First-principles data

formula & theory & remark & result \\
\hline
the gas-phase ligand exchange ScBr3 + AlH3 → ScHBr2 + AlH2Br & collision-limit rate theory on CCSD(T)//ωB97X-D3(BJ) & not checked against measurements; no saddle was found, and the real rate may be far lower; the pair may be trapped as a complex & log10 of an upper bound on the high-pressure-limit rate coefficient in cm³ molecule⁻¹ s⁻¹ at 100 °C -17.0; log10 of an upper bound on the high-pressure-limit rate coefficient in cm³ molecule⁻¹ s⁻¹ at 200 °C -15.0; log10 of an upper bound on the high-pressure-limit rate coefficient in cm³ molecule⁻¹ s⁻¹ at 300 °C -13.6; log10 of an upper bound on the high-pressure-limit rate coefficient in cm³ molecule⁻¹ s⁻¹ at 400 °C -12.7 \\
gas-phase dissociative electron attachment e⁻ + MoO2Cl(OEt) → MoOCl(OEt) + O⁻ & ωB97M-V//ωB97X-D3(BJ) & not checked against measurements; unsure, as CCSD(T) disagrees & 0 K thermochemical limit for the reaction 4.57 eV \\